## reaction CH3C(CH2)C(CH2)(CH3)O* + O* → CH3C(CH2)(O)C(CH2)CH2* + OH* on the Ru(10-11) surface
rev-vdW-DF2 results
remark: not checked against measurements
reaction energy with each species adsorbed separately: 0.11 eV

## amorphous SiO2 surface bearing 4.1 OH groups per nm², reaction O-H* + Ru(dmpd)2 → O-Ru(dmpd)* + Hdmpd (Ru(dmpd)2 = bis(2,4-dimethylpentadienyl)ruthenium) at a full inhibitor layer of acetic acid (bound by AcOH + OH* → C2H3O2* + H2O; 3.4 per nm²), A = 1.45 nm² per cell
rev-vdW-DF2//r²SCAN+rVV10 results
remark: not checked against measurements; one patch of a glass that a learned potential made; the slab has a lower form
ΔEr for forming the adsorbed products from the non-interacting reactants: 0.62 eV
net reaction energy with reactants and products at infinite separation: 0.67 eV

## dissociation of adsorbed MoOBr into adsorbed MoBr and O on Mo(110)
RPBE//rev-vdW-DF2 results
remark: this method puts whole depositions too far uphill
reaction energy with each species adsorbed separately: -0.11 eV